B-O bond-breaking reaction of water with the borosilicate glass model B(OH)2-OSi(OH)3 in aqueous solution, 3 further explicit waters, in pure water, associative path / DLPNO-CCSD(T)/CBS//B3LYP-D4 plus ωB97M-V/SMD solvation (remark: this method missed its lab check; the change with temperature is unreliable) / log10 of the per-bond transition state theory rate in s⁻¹ at 80 °C in pure H2O 1.8 / log10 of the per-bond transition state theory rate in s⁻¹ at 160 °C in pure H2O 2.1
aqueous cleavage of the Si-F bond of Si(OH)3-F by water (helped by NH4⁺), 3 further explicit waters, etchant at 1 mol/L, associative path / DLPNO-CCSD(T)/CBS//B3LYP-D4 plus ωB97M-V/SMD solvation (remark: this method missed its lab check; the change with temperature is unreliable) / log10 of the per-bond transition state theory rate in s⁻¹ at 80 °C in 1 M etchant -2.2
the aqueous oxidation of the Si-Ge bond of Si(GeH3)F2-GeH3 (a cluster model of SiGe) by HO2⁻, 3 further explicit waters, etchant at 1 mol/L, multistep oxidation / ωB97M-V/C-PCM//B3LYP-D4 (remark: this method missed its lab check; the change with temperature is unreliable; another path, with a much lower barrier, may be taken instead; ωB97M-V's barriers for Ge and SiGe are far above those from measured etch rates) / log10 of the per-bond transition state theory rate in s⁻¹ at 80 °C in 1 M etchant 7.5
Si–O scission (cluster: Si(CH3)(OH)2-OH, model for: low-k OSG, etchant: HF, solvent: water), 3 further explicit waters, etchant at 1 mol/L, associative path / PBE0-D3(BJ)/SMD//B3LYP-D4 (remark: this method missed its lab check; the change with temperature is unreliable) / log10 of the per-bond transition state theory rate in s⁻¹ at 80 °C in 1 M etchant 0.3